Calculated properties

Within r2SCAN, SrAl2SnO6 in I-42m is found to have a formation enthalpy of -2.7 eV/atom.
LaReZn2 in P4/mmm was studied in RPBE (remark: doubtful: it includes the strain energy of another functional's geometry), where its formation enthalpy equals 0.3 eV/atom.
Within PBE, Ni₈Mn₄Ho in Fmm2 is found to have a formation enthalpy of -0.1 eV/atom.
Within PET-MAD-S 1.6 (machine-learned potential), NbZrHf₂Si₄ in Pmm2 is found to have a formation enthalpy of -0.5 eV/atom.